Computed values

| crystal | space group | system | functional | DOS within ~0.4 eV of EF [states/eV per atom] |
|---|---|---|---|---|
| Au4Ba5Mg4 | P-1, no. 2 | - | DFT (r2SCAN) | 0.711 |
| SnGe4Si | Pm | neutral Sn vacancy (next to 4 Ge), 24-atom cell | DFT-PBEsol | 0.226 |
| 1T-S2Ta | - | - | LAK | 0.453 |
| Al6Hf5NbPd4 | Amm2, no. 38 | - | DFT (r2SCAN) | 0.533 |
| PtSe2TaTe2 | P-3m1, no. 164 | neutral point defect Se_Pt, calculated in a cell of 24 atoms | DFT (LDA) | 0.403 |
| AsAuC2Ta4 | P-6m2, no. 187 | point defect Si_As, 1 out of 4 | DFT (r2SCAN) | 0.351 |
| AgCu2SbTe4 | I-42m, no. 121 | point defect Bi_Te, 1 out of 20 | DFT-PBEsol | 0.377 |
| ordered Ga1.5Al0.5NAs | Pm, no. 6 | neutral point defect V_Al, calculated in a cell of 32 atoms | DFT-PBEsol | 0.143 |
| Pt2Cu | P-1 | neutral Pt vacancy (site 2 of 4), 36-atom cell | DFT (r2SCAN) | 0.806 |
| InSn2Ti2Tl | Pm, no. 6 | - | r2SCAN-L | 0.593 |
| AuSb3Sn4 | Pmn21, no. 31 | - | hybrid DFT (HSE06) | 0.093 |
| In3Pt2 | C2/m, no. 12 | - | DFT-PBEsol | 0.244 |
| AuHf4Rh | P4/mmm, no. 123 | neutral point defect V_Rh, calculated in a cell of 24 atoms | rev-vdW-DF2 | 0.633 |
| B2Mo3 | P4/mbm, no. 127 | point defect Si_Mo (6-fold site), 1 out of 18 | DFT-PBEsol | 0.499 |
| BaCuSi | P213, no. 198 | neutral point defect Si_Cu, calculated in a cell of 24 atoms | DFT-PBEsol | 0.542 |
| BaIn8Mg4 | C2/m, no. 12 | neutral point defect V_Mg, calculated in a cell of 26 atoms | MS1 | 0.423 |